Computed values

Crystal  Space group  Theory  Result
SrAu$_{2}$Al$_{2}$  P4/nmm  DFT-r2SCAN  ε″ (interband, 3 eV) 5.9; ε″ (interband, 5 eV) 5.4
Y$_{3}$Rh$_{2}$IrZn$_{3}$  P$\bar{6}$2m  DFT-r2SCAN  ε″ (interband, 0.5 eV) 55; ε″ (interband, 0.75 eV) 40; ε″ (interband, 1 eV) 46; ε″ (interband, 1.25 eV) 42; ε″ (interband, 1.5 eV) 27; ε″ (interband, 2 eV) 20
BaPd$_{2}$GaSb  P4/nmm  DFT-r2SCAN  ε″ (interband, 0.5 eV) 45; ε″ (interband, 0.75 eV) 48; ε″ (interband, 1 eV) 31; ε″ (interband, 1.25 eV) 22; ε″ (interband, 1.5 eV) 16; ε″ (interband, 2 eV) 8.5
Ta$_{2}$Pt$_{9}$Al  P4/mmm  DFT-r2SCAN  ε″ (interband, 0.5 eV) 26; ε″ (interband, 0.75 eV) 20; ε″ (interband, 1 eV) 32; ε″ (interband, 1.25 eV) 37; ε″ (interband, 1.5 eV) 29; ε″ (interband, 2 eV) 29
Hf$_{4}$O  Cmce  DFT-r2SCAN  ε″ (interband, 0.5 eV) 35; ε″ (interband, 0.75 eV) 33; ε″ (interband, 1 eV) 28; ε″ (interband, 1.25 eV) 25; ε″ (interband, 1.5 eV) 20; ε″ (interband, 2 eV) 22
Sc$_{2}$BiN  P4/nmm  DFT-r2SCAN  ε″ (interband, 3 eV) 14; ε″ (interband, 5 eV) 8.6
Sr$_{2}$FeAlO$_{6}$  P4/mmm  r²SCAN+U  ε″ (interband, 0.5 eV) 3.9; ε″ (interband, 0.75 eV) 4.2; ε″ (interband, 1 eV) 6.0; ε″ (interband, 1.25 eV) 3.5; ε″ (interband, 1.5 eV) 2.8; ε″ (interband, 2 eV) 3.1
Sc$_{2}$ZrGa$_{4}$  I4/mmm  DFT-r2SCAN  ε″ (interband, 0.5 eV) 30; ε″ (interband, 0.75 eV) 15; ε″ (interband, 1 eV) 11; ε″ (interband, 1.25 eV) 12; ε″ (interband, 1.5 eV) 17; ε″ (interband, 2 eV) 18
TaRu5Ga4  P4/mmm  DFT-r2SCAN  ε″ (interband, 3 eV) 16; ε″ (interband, 5 eV) 9.6
Mn2N  C2/m  DFT-r2SCAN  ε″ (interband, 0.5 eV) 17; ε″ (interband, 0.75 eV) 27; ε″ (interband, 1 eV) 21; ε″ (interband, 1.25 eV) 17; ε″ (interband, 1.5 eV) 16; ε″ (interband, 2 eV) 19
YNi$_{2}$Zn$_{9}$  I4$_{1}$/amd  DFT-r2SCAN  ε″ (interband, 3 eV) 16; ε″ (interband, 5 eV) 6.8
Sr$_{2}$NiPtZn$_{6}$  Fm$\bar{3}$m  DFT-r2SCAN  ε″ (interband, 3 eV) 15; ε″ (interband, 5 eV) 6.0
TiSnSe$_{2}$  P6$_{3}$/mmc  DFT-r2SCAN  ε″ (interband, 0.5 eV) 14; ε″ (interband, 0.75 eV) 17; ε″ (interband, 1 eV) 12; ε″ (interband, 1.25 eV) 12; ε″ (interband, 1.5 eV) 14; ε″ (interband, 2 eV) 14
LaY2ScIn4  R-3m  DFT-r2SCAN  ε″ (interband, 0.5 eV) 21; ε″ (interband, 0.75 eV) 33; ε″ (interband, 1 eV) 40; ε″ (interband, 1.25 eV) 37; ε″ (interband, 1.5 eV) 35; ε″ (interband, 2 eV) 22
La6GaSn  P4/mmm  DFT-r2SCAN  ε″ (interband, 3 eV) 11; ε″ (interband, 5 eV) 6.6
VNi3Pd2  Cmmm  DFT-r2SCAN  ε″ (interband, 3 eV) 14; ε″ (interband, 5 eV) 5.5
SrCoPH  P4/nmm  DFT-r2SCAN  ε″ (interband, 3 eV) 4.4; ε″ (interband, 5 eV) 4.8
Mg$_{2}$Pd$_{5}$InSi$_{2}$  P4/mbm  DFT-r2SCAN  ε″ (interband, 0.5 eV) 88; ε″ (interband, 0.75 eV) 55; ε″ (interband, 1 eV) 40; ε″ (interband, 1.25 eV) 26; ε″ (interband, 1.5 eV) 14; ε″ (interband, 2 eV) 12
La2Ni4RhGe3  P-4m2  DFT-r2SCAN  ε″ (interband, 0.5 eV) 70; ε″ (interband, 0.75 eV) 34; ε″ (interband, 1 eV) 26; ε″ (interband, 1.25 eV) 23; ε″ (interband, 1.5 eV) 23; ε″ (interband, 2 eV) 15
Rh8PdPt2  C2/m  DFT-r2SCAN  ε″ (interband, 0.5 eV) 187; ε″ (interband, 0.75 eV) 88; ε″ (interband, 1 eV) 64; ε″ (interband, 1.25 eV) 50; ε″ (interband, 1.5 eV) 42; ε″ (interband, 2 eV) 27
Ca$_{2}$AuP  Amm2  DFT-r2SCAN  ε″ (interband, 3 eV) 11; ε″ (interband, 5 eV) 6.4
TaNi$_{4}$Pd  F$\bar{4}$3m  DFT-r2SCAN  ε″ (interband, 3 eV) 23; ε″ (interband, 5 eV) 8.6
Sr$_{6}$Sn$_{2}$ON  Fm$\bar{3}$m  r²SCAN+rVV10  ε″ (interband, 0.5 eV) 6.4; ε″ (interband, 0.75 eV) 3.7; ε″ (interband, 1 eV) 3.7; ε″ (interband, 1.25 eV) 1.8; ε″ (interband, 1.5 eV) 1.1; ε″ (interband, 2 eV) 2.4
MgFe$_{4}$P$_{12}$  Im$\bar{3}$  DFT-r2SCAN  ε″ (interband, 3 eV) 18; ε″ (interband, 5 eV) 18